Computed values

According to EAM (force field), Al2CuTi2 (I4mm) (-1% equibiaxial strain in (001)) (remark: doubtful: it relaxed to a cell whose proportions differ from the given one's by over 8%) has a strain energy per atom of 0.859 meV per atom and a direction-averaged in-plane stress σ_ip (positive for tension) of -0.907 GPa.

According to PET-OMat-S (machine-learned potential), NaCl-type erbium phosphide (+3.6% equibiaxial strain in (110)) (remark: not the ground state) has a strain energy per atom of 30.35 meV per atom and a direction-averaged in-plane stress σ_ip (positive for tension) of 5.848 GPa.

According to MACE-MPA-0 (machine-learned potential), WNb2Si3C6 (P3m1) (shear strain of +2.25% between the [11-20] and [0001] directions) has a strain energy per atom of -0.054 meV per atom and a tangential stress of 0.259 GPa.

According to GGA-PBEsol, Ag3Na3As2 (R-3m) (uniaxially strained by +1.2% along [1-100]) has a strain energy per atom of 0.291 meV per atom and an axial stress under uniaxial loading (tensile positive) of 0.407 GPa.